According to r²SCAN, Al3As2Sb (P3m1) has an E_form of -0.5 eV/atom.
At the rSCAN level, W2MoO9 (Cmmm) (remark: doubtful: it includes the strain energy of another functional's geometry) shows an E_form of -2.2 eV/atom.
According to PBEsol, Sc2BN3 (P-3m1) has an E_form of -0.9 eV/atom.
According to PBE+rVV10L, Al4Hf3C6 (R-3m) (remark: doubtful: it includes the strain energy of another functional's geometry) has an E_form of -0.5 eV/atom.
According to PET-MAD-S 1.6 (machine-learned potential), YTlTe2 (I4/mcm) has an E_form of -1.1 eV/atom.
According to PBE+D3(BJ), ordered AlSe0.5S0.5 (P-6m2) has an E_form of -0.8 eV/atom.
According to PBE, La2PtZnGe2 (P-6m2) has an E_form of -0.9 eV/atom.
At the SevenNet-0 (machine-learned potential) level, Co3Fe (P-6m2) shows an E_form of 0.1 eV/atom.
At the WC level, LiCu4PBi2 (P4/mmm) shows an E_form of 0.1 eV/atom.
According to LDA, Li2CdSnSi2 (R3m) (remark: doubtful: it includes the strain energy of another functional's geometry) has an E_form of -0.1 eV/atom.
According to PET-OMat-S (machine-learned potential), La2Ni5Cu5 (Amm2) has an E_form of -0.3 eV/atom.
At the PBE+D3(BJ) level, Ge3N4 (I-43d) shows an E_form of -0.1 eV/atom. Measurements on Ge3N4 (phase not stated) find a formation enthalpy of -15.1 kcal/mol (298 K).
At the PBE+U level, Co3ZnCr2O8 (C2) shows an E_form of -1.6 eV/atom.
According to PBE, Cr3VSi4 (R3) has an E_form of -0.3 eV/atom.
According to SevenNet-0 (machine-learned potential), Bi2PtSnO6 (R-3) has an E_form of -1.0 eV/atom.
According to PET-OMat-S (machine-learned potential), W3MoSe6Te2 (Pm) (remark: doubtful: it includes the strain energy of another functional's geometry) has an E_form of -0.4 eV/atom.
According to SevenNet-l3i5 (machine-learned potential), Mg2ZrTiO6 (P4/mmm) has an E_form of -2.4 eV/atom.
According to SevenNet-0 (machine-learned potential), ScAlN2 (P3m1) has an E_form of -1.5 eV/atom.
At the MACE-MPA-0 (machine-learned potential) level, molybdenum monoarsenide (I4_1md) shows an E_form of -0.2 eV/atom.
At the PBE level, KLaAl2As2 (Pm) shows an E_form of -0.5 eV/atom.
According to PBEsol, lanthanum aluminum oxide (P3m1) (remark: doubtful: it includes the strain energy of another functional's geometry) has an E_form of -2.8 eV/atom. In the lab, La2Al2O6 (R-3c) shows a formation enthalpy of -3588 kJ/mol, or -3.7185 eV/atom (298 K).
According to PBE, trimolybdenum phosphide (I-42m) (remark: doubtful: it includes the strain energy of another functional's geometry) has an E_form of -0.4 eV/atom.
At the vdW-DF level, GeSc2SeTe3 (R3m) shows an E_form of -1.1 eV/atom.
According to PBE, In2B2N3Sb (Cm) has an E_form of 0.2 eV/atom.